First-principles data

With HSE06 on r2SCAN geometries, we obtain for a Ga atom (bonded to 4 O; 3.72 Å from the defect) at an O vacancy (charge 0; the missing O was bonded to 2 In and 1 Zn; nearest metals Zn at 1.7 Å, In at 1.8 Å, In at 2.3 Å, Ga at 3.2 Å and Ga at 3.2 Å) in a-InGaZnO4 model prepared by cooling at 270 K/ps (remark: such values missed their lab check; a learned potential made the glass) a nuclear quadrupole coupling constant C_Q of ⁷¹Ga of 20.6 MHz.